Computed values

Sr₃Ti₂O₇:Ba (Ruddlesden-Popper structure, 4 Ba in place of Sr per 2 f.u.) (lowest-energy ordering found, zero-stress cell, space group I4/mmm, in-plane axes of the ideal RP cell labeled a ≤ b, single domain at 0 K under fixed strain) was studied in LDA (remark: the same calculation in r2SCAN+rVV10 missed its lab check; a very soft mode makes the permittivity uncertain along one axis; functionals disagree over twofold along one direction; functionals disagree on whether it's polar), where its middle principal static permittivity equals 1060 and its highest principal static permittivity equals 1060.